DFT results

gaseous HfO2, name: hafnium dioxide by r2SCAN-D4//ωB97X-D3(BJ) → adiabatic ionization energy (AIE) 8.91 eV
atomic H adsorbed on the clean RuO2(110) surface, coverage of 0.85 × 10¹⁴ cm⁻² by r2SCAN+rVV10 (remark: the slab's magnetism is unchecked; the slab's magnetism is probably much exaggerated) → adsorbate net charge from Bader analysis 0.59 e, Δφ upon adsorption -0.46 eV, adsorbate magnetic moment, Hirshfeld spin analysis, magnitude 0.00 μB
bare Ru(0001) surface, reaction Ru(tmm)(CO)3 → Ru(tmm)(CO)2* + CO* (Ru(tmm)(CO)3 = tricarbonyl(trimethylenemethane)ruthenium) at a full inhibitor layer of butanal (bound by butanal → C4H7O* + ½ H2; 3.8 per nm²), less one molecule per cell,, 1.57 nm² slab cell, gas phase at 10 Pa by transition-state theory on optB88-vdW//r2SCAN+rVV10 (remark: not checked against measurements; from a constrained structure, not a true saddle; the inhibitors move aside, over an unknown barrier; the top may be a constrained point on the way into the layer; with estimated vibrations) → log₁₀ of the net reaction rate per surface site (s⁻¹) at 150 °C, side reactions ignored -0.3, log₁₀ of the net reaction rate per surface site (s⁻¹) at 250 °C, side reactions ignored -0.5, log₁₀ of the net reaction rate per surface site (s⁻¹) at 350 °C, side reactions ignored -1.4
gaseous AlF3(PMe3), name: trifluoro(trimethylphosphine)aluminium by r2SCAN-D4//ωB97X-D3(BJ) (remark: not checked against measurements) → vertical ionization energy 10.15 eV, IP_ad (cation is a complex of weakly interacting fragments) 8.86 eV